Task: estimate the r2SCAN+U result for In2CrO3 (Cm).
Answer: volume 14.6 Å³ per atom

Q: What does r2SCAN+rVV10 give for ordered BeTe0.5Se0.5 (Pmm2)?
A: The volume is 19.7 Å³ per atom.

Task: estimate the DFT-r2SCAN result for ordered Ge0.5Si0.5S2 (I-4).
Answer: volume 23.3 Å³ per atom

Task: estimate the DFT-r2SCAN result for Th4Pt4CdBi (P4/m).
Answer: volume 24.4 Å³ per atom